First-principles data

| crystal | space group | theory | ΔE_f [eV/atom] |
|---|---|---|---|
| BaYPt2P2 | P-3m1 | r²SCAN | -1.38 |